{"formula": "bare NiAl(110)", "case": "surface Ni atom (bonded to 6 Al and 3 Ni, and to C of the adsorbate; level with the adsorbate-free surface's top heavy atom; one of 2 alike) beside reacted CF2 (split into CF (on Al and Ni) and F (on Al)), coverage 1.08 per nm²", "xc": "r2SCAN ΔSCF on r2SCAN+rVV10 geometries", "remark": "its lab check passed, but had no case like this; other products may be lower", "Ni 2p3/2 core-electron binding energy (CEBE) from E_F on a scale anchored to one measured line [eV]": 852.83, "Ni 2p3/2 relative binding energy (substrate line set to zero) [eV]": -0.04, "initial-state term of ΔE_B(Ni 2p3/2) relative to the substrate line [eV]": 0.04, "final-state component of the Ni 2p3/2 CLS (referenced to the substrate line) [eV]": -0.08}
{"formula": "bare NiSi(010), in the setting Pnma, whose b is the shortest axis", "case": "surface Ni atom (bonded to 5 Si, and to Ga of the adsorbate; 0.1 Å below the adsorbate-free surface's top heavy atom) beside intact adsorbed GaMe3, coverage 0.89 per nm²", "xc": "RPBE ΔSCF on r2SCAN+rVV10 geometries", "remark": "its lab check passed, but had no case like this; the thin slab distorts; the surface is metastable, as it has a lower form; its calibration, in a metal, may not carry over; at best metastable, as a reacted form is lower", "Ni 2p3/2 core-electron binding energy (CEBE) from E_F on a scale anchored to one measured line [eV]": 853.10}